Simulation summary

compound	system	theory	average bond distance between Ag and the carboxyl O of the ligand [Å]	average Ag–OH₂ bond length [Å]	number of solute–outer water hydrogen bonds with the solute as donor	number of HOH···solute hydrogen bonds from the outer waters
aqueous [Ag(C3H3O4)(H2O)3]	tetrahedral, singlet, ligand bound by 1 carboxyl O, protonated at carboxyl O; ligand, in any protonation state: malonate	B3LYP-D4/C-PCM with 12 explicit outer waters	2.309	2.499	5	7